an extra Li atom in amorphous MgAl2O4, charge +1, mean over cells' lowest sites / r²SCAN (remark: this method missed its lab check; a learned potential made the glass) / first-neighbour distance of the Li atom 1.94 Å
an extra Li atom in amorphous Si2N2O, charge 0, mean over cells' lowest sites / r²SCAN (remark: this method missed its lab check; a learned potential made the glass; an electronic state is unsure; the guest binds to a flaw of the glass in some cells; charge or spin leaves the guest in some cells) / first-neighbour distance of the Li atom 1.89 Å
AlAs [No. 216], interstitial lithium atom at a (110)-oriented antiphase boundary, after sliding sideways from the ideal structure, charge +1 / r²SCAN / shortest interatomic distance from Li at its lowest-energy position in the fault 2.501 Å / nearest-neighbor distance of Li far from the fault 2.48 Å